1. InTeS (Cmcm): PBEsol+D3(BJ) density of states within about 0.2 eV of the Fermi energy 0.236 states/eV per atom
2. Fe1 O1 Sc3 (Pm-3m): LDA+SOC density of states within about 0.2 eV of the Fermi energy 1.221 states/eV per atom, largest local magnetic moment (spin contribution) 1.957 μ_B, largest orbital moment magnitude on any atom 0.073 μ_B
3. B1 ZrN, +3% strain along [111], no Poisson relaxation: vdW-DF3-opt1 density of states within about 0.2 eV of the Fermi energy 0.340 states/eV per atom, Fermi velocity averaged over the Fermi surface 9.730 10⁵ m/s, strain energy per atom 13.58 meV atom⁻¹, tension-positive uniaxial stress 12.12 GPa
4. Ba1 F1 Si1 (R-3m): DFT-PBEsol density of states within about 0.2 eV of the Fermi energy 0.182 states/eV per atom
5. Al5 Mo1 Sc2 (I4mm), lattice fixed to that of Sc2MoGa5: DFT (LDA) density of states within about 0.2 eV of the Fermi energy 0.482 states/eV per atom
6. Au4 Hf1 (I4/m), +1% axial strain in the [001] direction: HISS density of states within about 0.2 eV of the Fermi energy 0.178 states/eV per atom, strain energy per atom 0.227 meV atom⁻¹, tension-positive uniaxial stress 0.626 GPa
7. Ca2 Si3 (Immm): SOGGA density of states within about 0.2 eV of the Fermi energy 0.473 states/eV per atom
8. HfGe (Fm-3m): DFT-PBEsol density of states within about 0.2 eV of the Fermi energy 0.269 states/eV per atom, Fermi velocity averaged over the Fermi surface 4.864 10⁵ m/s, polarization-averaged intraband plasma energy 2.858 eV, direction-averaged ρλ 32.30 10⁻¹⁶ Ω m²
9. Ti6ZnTe2 (P-62m): hybrid DFT (HSE06) (remark: doubtful: the average over energy may be far from the value at the Fermi level itself, and can even change the other way) density of states within about 0.2 eV of the Fermi energy 0.391 states/eV per atom
10. B2 Mn2 Rh1 (Cmmm), +4.5% shear, axes [010] and [001]: HSE12s density of states within about 0.2 eV of the Fermi energy 0.224 states/eV per atom, spin polarization near the Fermi level 8.64 %, largest local magnetic moment (spin contribution) 4.129 μ_B
11. Ag1 Te2 Ti6 (P-62m): SG4 (remark: doubtful: the average over energy may be far from the value at the Fermi level itself, and can even change the other way) density of states within about 0.2 eV of the Fermi energy 0.833 states/eV per atom
12. Fe1 In1 Pt2 (P4/mmm): SOGGA (remark: not the ground state) density of states within about 0.2 eV of the Fermi energy 0.657 states/eV per atom, Fermi velocity averaged over the Fermi surface 4.189 10⁵ m/s, spin polarization near the Fermi level -55.47 %, largest local magnetic moment (spin contribution) 2.929 μ_B
13. epsilon1-Cu3Ge, -1.5% axial strain in the [001] direction: DFT (r2SCAN) density of states within about 0.2 eV of the Fermi energy 0.255 states/eV per atom, strain energy per atom 0.887 meV atom⁻¹, tension-positive uniaxial stress -1.710 GPa
14. RuGe (P6/mmm), on the lattice of FeGe: DFT-PBEsol density of states within about 0.2 eV of the Fermi energy 1.248 states/eV per atom, largest local magnetic moment (spin contribution) 0.000 μ_B, spin polarization near the Fermi level -9.87 %
15. As2 Cu2 Ti1 (P-3m1): r²SCAN+D3(BJ)+SOC density of states within about 0.2 eV of the Fermi energy 0.222 states/eV per atom
16. Cd2 Rh3 Sb1 (P-3m1): r²SCAN-L density of states within about 0.2 eV of the Fermi energy 0.651 states/eV per atom
17. Ba1 Ga1 Sc1 (P4/nmm): DFT (r2SCAN) density of states within about 0.2 eV of the Fermi energy 0.318 states/eV per atom
18. As2 C2 Ti3 V1 (P3m1): DFT-PBEsol density of states within about 0.2 eV of the Fermi energy 0.508 states/eV per atom, isotropic shear modulus μ (Hill approximation) 90.91 GPa, E_Hill 235.3 GPa, elastic stiffness c11 259.8 GPa, elastic stiffness c12 162.7 GPa, elastic stiffness c13 137.1 GPa
19. Au2 Li1 Si1 (Fm-3m): AM05 density of states within about 0.2 eV of the Fermi energy 0.255 states/eV per atom, Fermi velocity averaged over the Fermi surface 9.982 10⁵ m/s, isotropic shear modulus μ (Hill approximation) 29.85 GPa, E_Hill 82.22 GPa, elastic stiffness c11 126.9 GPa, elastic stiffness c12 104.2 GPa
20. Mg1 Nb2 Ni3 (P4/mmm), (001)-plane biaxial strain: +0.8%: DFT-PBEsol density of states within about 0.2 eV of the Fermi energy 0.736 states/eV per atom, strain energy per atom 1.346 meV atom⁻¹, average in-plane stress (σ_xx + σ_yy)/2 (tensile > 0) 1.715 GPa
21. Mn2OsSi (Pmmm), +2.4% biaxial strain in the (100) plane, other dimensions held: DFT (r2SCAN) (remark: doubtful: the run may have ended in a false, metastable or unconverged electronic or spin state) density of states within about 0.2 eV of the Fermi energy 0.783 states/eV per atom, Fermi velocity averaged over the Fermi surface 3.225 10⁵ m/s, spin polarization near the Fermi level -0.44 %, largest local magnetic moment (spin contribution) 3.245 μ_B, strain energy per atom 107.9 meV atom⁻¹, average in-plane stress (σ_xx + σ_yy)/2 (tensile > 0) 2.319 GPa
22. CaMgAu2 (P4/mmm), +2.4% shear strain between [100] and [001]: DFT-PBEsol density of states within about 0.2 eV of the Fermi energy 0.397 states/eV per atom, Fermi velocity averaged over the Fermi surface 8.256 10⁵ m/s, strain energy per atom 1.014 meV atom⁻¹, shear stress component 0.706 GPa
23. B2 C1 La1 Ni2 (I4/mmm): DFT (LDA) density of states within about 0.2 eV of the Fermi energy 0.354 states/eV per atom
24. delta′-Ti2N (I41/amd), +2% biaxial strain in the (001) plane: DFT-PBEsol density of states within about 0.2 eV of the Fermi energy 0.465 states/eV per atom, strain energy per atom 14.01 meV atom⁻¹, average in-plane stress (σ_xx + σ_yy)/2 (tensile > 0) 8.648 GPa
25. Co1 Ge1 Mn2 (F-43m): WC (remark: doubtful) density of states within about 0.2 eV of the Fermi energy 1.089 states/eV per atom, Fermi velocity averaged over the Fermi surface 1.318 10⁵ m/s, spin polarization near the Fermi level 43.48 %, largest local magnetic moment (spin contribution) 3.091 μ_B
26. B1 Zr2 (R3m): DFT-PBEsol density of states within about 0.2 eV of the Fermi energy 0.805 states/eV per atom
27. Co1 Fe1 Ni2 (P4/mmm): r²SCAN+SOC density of states within about 0.2 eV of the Fermi energy 0.557 states/eV per atom, largest local magnetic moment (spin contribution) 3.005 μ_B, largest orbital moment magnitude on any atom 0.068 μ_B
28. Pt1 Rh1 V1 W1 (Pmmm): WC density of states within about 0.2 eV of the Fermi energy 0.557 states/eV per atom, Fermi velocity averaged over the Fermi surface 5.733 10⁵ m/s
29. B4 Nb3 Ti1 (Pmm2): HSEsol+SOC density of states within about 0.2 eV of the Fermi energy 0.227 states/eV per atom
30. TaTi3Mo4 (Pmmm): HISS (remark: doubtful: it relaxed to a cell whose proportions differ from the given one's by over 8%) density of states within about 0.2 eV of the Fermi energy 0.925 states/eV per atom
31. Al1 Ir2 Y1 Zr1 (I-4m2), +2.4% axial strain in the [001] direction: hybrid DFT (HSE06) density of states within about 0.2 eV of the Fermi energy 0.536 states/eV per atom, tension-positive uniaxial stress 3.346 GPa
32. KS8 (I-4m2): hybrid DFT (HSE06) density of states within about 0.2 eV of the Fermi energy 0.422 states/eV per atom